DFT results

Calculations on Ag3 In1 Mg2 (P-3m1, no. 164) with DFT (r2SCAN) yield a magnetic moment per atom of 0.00 μ_B/atom. With optB86b-vdW, we obtain for Pb2S5 (C2) a magnetic moment per atom of 0.00 μ_B/atom. With DFT (r2SCAN), we obtain for Cu3 Zn1 (I4/mmm, no. 139) a magnetic moment per atom of 0.00 μ_B/atom. With vdW-DF-cx, we obtain for Ga1 K1 Te2 (C2/c, no. 15) a magnetic moment per atom of 0.00 μ_B/atom.